First-principles data

Task: estimate the r2SCAN+rVV10 result for KPbScCl6 (P-31c, trigonal).
Answer: distance to the next valence band 0.00 eV

Q: What does r2SCAN+rVV10 give for CsGaThS4 (P21/m, monoclinic)?
A: The distance to the next valence band is 0.38 eV.

Q: What does r2SCAN+rVV10 give for C10H10N4O4S2 (P21/c, monoclinic)?
A: The distance to the next valence band is 0.00 eV.

Task: estimate the r2SCAN result for Al4SnO7 (Pmn21).
Answer: distance to the next valence band 0.00 eV

Task: estimate the r2SCAN+rVV10 result for Zn2PtBr8 (C2/m).
Answer: distance to the next valence band 0.00 eV

Q: What does r2SCAN+rVV10 give for Ba2AgInTe5 (Cmc21, orthorhombic)?
A: The distance to the next valence band is 0.09 eV.

Task: estimate the r2SCAN result for Ti2PdPtGe2 (Pm, monoclinic).
Answer: distance to the next valence band 0.00 eV

Task: estimate the r2SCAN result for Ca4BiAsO (I4mm, tetragonal).
Answer: distance to the next valence band 0.00 eV

Task: estimate the r2SCAN result for Na3VS4 (P-421c).
Answer: distance to the next valence band 0.00 eV

Task: estimate the r2SCAN result for Cu2ZrTeSeS (C2/m, monoclinic).
Answer: distance to the next valence band 0.47 eV

Q: What does r2SCAN give for CsInO2 (I-42d, tetragonal)?
A: The distance to the next valence band is 0.10 eV.

Task: estimate the r2SCAN+rVV10 result for C4H4N2O2 (Pbca, orthorhombic).
Answer: distance to the next valence band 0.00 eV

Q: What does r2SCAN give for Ac2TiN3H (Immm, orthorhombic)?
A: The distance to the next valence band is 0.59 eV.

Task: estimate the r2SCAN+rVV10 result for Al7Te10 (R32, rhombohedral).
Answer: distance to the next valence band 0.02 eV

Task: estimate the r2SCAN result for Ca2BiTaO6 (Cmc21, orthorhombic).
Answer: distance to the next valence band 0.49 eV

Q: What does r2SCAN+rVV10 give for Sr3Ag2Br8 (C2/m, monoclinic)?
A: The distance to the next valence band is 0.10 eV.

Task: estimate the r2SCAN result for Na3In3HfS8 (R-3m).
Answer: distance to the next valence band 0.00 eV

Task: estimate the r2SCAN result for SrBiSbO6 (P-31c, trigonal).
Answer: distance to the next valence band 0.00 eV

Task: estimate the r2SCAN result for RaYF5 (C2/c).
Answer: distance to the next valence band 0.00 eV

Task: estimate the r2SCAN result for Y3O4Cl (Cmcm, orthorhombic).
Answer: distance to the next valence band 0.00 eV

Q: What does r2SCAN+rVV10 give for C17H13NO (P-1, triclinic)?
A: The distance to the next valence band is 0.12 eV.

Q: What does r2SCAN+rVV10 give for Tl3TaSe3S (R3m, rhombohedral)?
A: The distance to the next valence band is 0.24 eV.

Q: What does r2SCAN give for aluminum sulfide (C2/m, monoclinic)?
A: The distance to the next valence band is 0.04 eV.

Q: What does r2SCAN give for Y3InO6 (Cmc21, orthorhombic)?
A: The distance to the next valence band is 0.00 eV.